Computed values

hcp Cu (P63/mmc) | GGA-PBEsol | mean nearest-neighbour distance 2.521 angstrom | a-axis lattice constant 2.521 angstrom | unit cell dimension c 4.117 angstrom | average distance from the Cu site to its 12 nearest neighbors 2.521 angstrom
ZnSiN$_{2}$ (zinc silicon nitride) (#156), [1$\bar{1}$00] axis strained uniaxially by -0.8% | GGA-PBEsol | a-axis lattice constant 3.028 angstrom | unit cell dimension c 5.216 angstrom | density 4.845 g/cm^3 | mean nearest-neighbour distance 1.777 angstrom | minimum distance from Zn to its nearest neighbors 1.936 angstrom | maximum first-shell Zn–neighbour separation r$_{max}$ 2.081 angstrom
Na$_{2}$Li$_{2}$VO$_{4}$ (#63) | PBE+U | cell volume per atom 12.8 Å3/atom
ordered W$_{0.5}$Mo$_{0.5}$ (#40), (010)-plane biaxial strain: +0.8% | MACE-MPA-0 (machine-learned potential) | strain-induced change in total energy 1.670 meV per atom | average in-plane normal stress (+ tensile, − compressive) 2.057 GPa
GeSc$_{2}$Se$_{2}$Te$_{2}$ (#44) | PET-OMAD-S (machine-learned potential) (remark: without LO-TO splitting) | highest phonon wavenumber at q = 0 (without LO–TO splitting) 238 cm^-1
NaTaOH$_{3}$ (#2) | WC | average DOS within approximately ±0.4 eV of the Fermi level 0.123 states/eV per atom
KAsGeO (#160) | GGA-PBEsol | theoretical minimum direct band gap 0.709 eV
RuMn$_{3}$Te$_{8}$ (#148) | GGA-PBE | magnetic moment 0.28 μ_B/atom
TaSiC$_{2}$ (#156) | WC | average DOS within approximately ±0.2 eV of the Fermi level 0.485 states/eV per atom | ⟨v$_{F}$⟩ 3.364 10⁵ m/s
CdZnSSe (P3m1), -0.5% biaxial strain in the (0001) plane | GGA-PBEsol | strain-induced change in total energy 0.369 meV per atom | average in-plane normal stress (+ tensile, − compressive) -0.498 GPa
HfZrVTe6 (P3m1), +1.5% uniaxial strain along [1-100] | PBE+D3(BJ) (remark: doubtful) | strain-induced change in total energy 0.913 meV per atom
CuSb$_{2}$Au (#65) | LDA (VWN) (remark: doubtful) | ⟨v$_{F}$⟩ 11.69 10⁵ m/s
NbTi$_{5}$O$_{12}$ (#12), (001)-plane biaxial strain: -1.6% | GGA-PBE (remark: doubtful: the average over energy may be far from the value at the Fermi level itself, and can even change the other way) | average DOS within approximately ±0.4 eV of the Fermi level 0.276 states/eV per atom
CaSc$_{2}$ZrO$_{6}$ (#155) | MACE-MPA-0 (machine-learned potential) | cell volume per atom 12.6 Å3/atom
HfSnI$_{8}$ (#3) | LDA (remark: doubtful) | m$_{e}$* 0.99 m_0
Ta$_{3}$Ag (#221) | PET-OMat-S (machine-learned potential) | cell volume per atom 18.0 Å3/atom
SnSrNb2O6 (P4/mmm) | LAK | average DOS within approximately ±0.2 eV of the Fermi level 0.342 states/eV per atom
In$_{6}$SbAs$_{2}$P$_{3}$ (#157), (0001)-plane biaxial strain: -2% | PET-MAD-S 1.6 (machine-learned potential) | lowest ω$_{opt}$(Γ) (< 0 if imaginary) 47.80 cm^-1
Li$_{2}$MgPb (#194) | MACE-MPA-0 (machine-learned potential) | lowest ω$_{opt}$(Γ) (< 0 if imaginary) -84.17 cm^-1
Ta3NbO10 (Pm), +1.2% biaxial strain in the (001) plane | LDA (remark: doubtful) | m$_{h}$* (harmonic average over directions) 5.513 m_0
ordered Cd$_{0.25}$Zn$_{0.75}$O (#1), P1-type order, 42% pairs of dissimilar atoms | GGA-PBE (remark: doubtful: it includes the strain energy of another functional's geometry) | E − E(Cm ordering) -0.055 meV per atom
MgBe$_{2}$As$_{2}$ (#164) | vdW-DF-cx | theoretical band gap E$_{g}$ 0.66 eV
Ga$_{5}$AlAs$_{6}$ (#156), +2.4% biaxial strain in (0001), no Poisson relaxation | PW91 (remark: doubtful: the gap is so narrow that the bands may be inverted) | m$_{e}$* 0.02 m_0
Hf$_{5}$Al$_{2}$C$_{3}$ (#166), (0001)-plane biaxial strain: -2.4% | GGA-PBE | cell volume per atom 15.3 Å3/atom